When CsMg4P3 (P4/mmm) is calculated with r²SCAN+rVV10, the formation energy is -0.81 eV atom⁻¹. We ran r²SCAN on Mn5Co6Ga (Immm) and found that its bulk modulus K is 203 GPa. When Sc3GeC (Pm-3m) is calculated with r²SCAN, the magnetization M is 0.00 μ_B/atom. When Th2CN (R-3m) is calculated with r²SCAN+rVV10, the mean specific surface energy of the Wulff polyhedron is 1.26 J/m2, the flatness of the Wulff polyhedron is 1.04, the elongation of the equilibrium crystal habit is 1 and the ΔE_f (5 nm particle) is -0.938 eV atom⁻¹. When Cu4Mo5O17 (P-1) is calculated with r²SCAN, the bulk modulus K is 86 GPa. We ran r²SCAN+rVV10 on the (10-17) surface of ScInSe3 (R3m) and found that its surface energy per unit area is 0.59 J/m2. We ran r²SCAN on the (131) surface of Nb5B6 (Cmmm) (remark: on (131), next to B and Nb) and found that its ΔE‡_diss(H2*, r²SCAN) is 0.28 eV, its r2SCAN transition-state energy for H2 dissociation is -0.16 eV and its r²SCAN co-adsorption energy of adjacent H2 fragments is -0.48 eV. We ran rev-vdW-DF2 on CaH (P4/nmm) and found that its formation energy is -0.46 eV atom⁻¹. When NbIn31Sb32 (P-43m) is calculated with r²SCAN+rVV10, the magnetization M is 0.00 μ_B/atom. We ran r²SCAN+rVV10 on NbGeSb (P4/nmm) and found that its formation energy is -0.41 eV atom⁻¹. When MgCdZn2O4 (I-42m) is calculated with HSE06, the computed minimum direct band gap is 2.48 eV, the bandgap calculated with spin–orbit coupling (SOC) is 2.48 eV, the crystallographic density D_x is 5.35 g/cc and the energy relative to the most stable decomposition products is 53 meV/atom. We ran r²SCAN on ZnGa (Cmcm) and found that its crystallographic density D_x is 7.01 g/cc, its energy relative to the most stable decomposition products is 50 meV/atom, its cohesive energy per atom is 2.10 eV atom⁻¹ and its total density of states (TDOS) at E_F is 0.27 per eV per atom. When TbCoO3 (Pnma) is calculated with r²SCAN+rVV10, the vertical energy gap from the conduction band edge to the next band up is 0.04 eV, the closest approach in energy of the top valence band to the next lower band around the VBM is 0.00 eV, the effective hole mass m_h* along the direction of smallest mass is 2.63 m_e, the m_h* along the heaviest direction is 11.93 m_e, the splitting between the spin-up and spin-down valence band maxima is 0.00 eV and the vertical energy spacing from the valence band edge to the next band below is 0.05 eV. When the (111) surface of Ca2Au2Bi (P4/mbm) is calculated with r²SCAN+rVV10, the WF is 3.41 eV. When the H_i defect in baddeleyite (ZrO2) is calculated with r²SCAN (remark: may include the filling of a band), the binding energy of a single interstitial H atom is -2.14 eV. We ran r²SCAN+U on HfNb8Mo7O32 (Fmm2) and found that its largest atomic magnetic moment is 1.72 μ_B, its magnetization is 0.07 T, its magnitude of the spin polarization at the Fermi level is 11 % and its magnetic energy difference ΔE = E_other − E_FM (lowest-energy other order) is -53 meV per magnetic atom. We ran r²SCAN on CaLaPd4Si4 (P4/mmm) and found that its V/N is 17.9 Å^3/atom. We ran an optimally tuned hybrid (PBE-based, with a spin-orbit correction) on ferroelectric LiNbO3 and found that its computed difference between the minimum direct gap and the fundamental gap with the optimally tuned hybrid functional is 0.07 eV. When GeTe2 (P-3m1) is calculated with vdW-DF-cx, the formation energy is 0.00 eV atom⁻¹. We ran r²SCAN on Y4RhAl (F-43m) and found that its bulk modulus K is 66 GPa. We ran r²SCAN on LiCuO2 (C2/m) and found that its magnetization M is 0.00 μ_B/atom. When NaMnFe2(PO4)3 (C2/c) is calculated with r²SCAN+U, the magnetization M is 0.00 μ_B/atom. We ran r²SCAN+U on Ca24Co5RhO36 (P-3) (remark: the magnetic order is undecided) and found that its largest atomic magnetic moment is 1.06 μ_B, its magnetization is 0.00 T and its magnetic energy difference ΔE = E_other − E_FM (lowest-energy other order) is -1 meV per magnetic atom. We ran r²SCAN on AgGe15Te8Se8(03-2) surface (P1) and found that its surface energy per unit area is 0.29 J/m2.